Calculated properties

Crystal; System; Method; Remark; Result
the gas-phase dissociative ionization e⁻ + disilazane → NSi2H6 + H⁺ + 2 e⁻; -; ωB97M-V//ωB97X-D3(BJ); not checked against measurements; Eth (thermochemical, 0 K) 18.11 eV
W6 on θ-TaN(0001) terminated by a full NH layer in place of the next N; no chemical reaction with the support; PBEsol; "the same calculation in r2SCAN+rVV10 missed its lab check; a larger cell may hold a lower, longer shape; rests on an intact structure that is metastable against reacting with the surface; an idealized termination"; energy of the heaped or upright form less the flat-lying form -5.63 eV
SiHCH₃* → SiCH₃* + H* on the Si-terminated TaSi₂(101̄2) surface; -; harmonic transition-state theory on optB88-vdW//rev-vdW-DF2; "the same calculation in rev-vdW-DF2 missed its lab check on barriers; the surface itself rearranges"; "log₁₀ of the forward rate constant kf (s⁻¹) at 200 °C 11.2; log₁₀ of the forward rate constant kf (s⁻¹) at 300 °C 11.5; log₁₀ of the forward rate constant kf (s⁻¹) at 400 °C 11.8"
the gas-phase dissociative electron attachment e⁻ + norbornadiene → C7H7⁻ (SMILES C1=CC2C=C[C]1C2) + H; parent molecule: bicyclo[2.2.1]hepta-2,5-diene; r2SCAN-D4//ωB97X-D3(BJ); not checked against measurements; Eth (thermochemical, 0 K) 3.92 eV